DFT results

Al2B3N5 (Imm2) was studied in PBEsol+D3(BJ), where its calculated band gap equals 3.0 eV.

alpha-quartz GeO2 (P3121) was studied in DD-RSH-CAM, where its calculated band gap equals 8.0 eV. In experiments on it, the band gap is 6.6 eV (hexagonal, quartz type).